At the HSE level, Al2C (P-3m1) (at the lattice parameters of Al2B) shows a theoretical band gap of 0.00 eV.
According to GGA-PBEsol, Cu3In3NbTa (P4mm) has a formation energy from the elements of 0.19 eV per atom.
At the SG4 level, AuIRb2 (R-3m) shows a formation energy from the elements of -0.74 eV per atom.
According to r²SCAN, Hf3TiRh4Sb4 (P-43m) (remark: without LO-TO splitting) has a highest optical phonon frequency at Γ of 236 cm-1.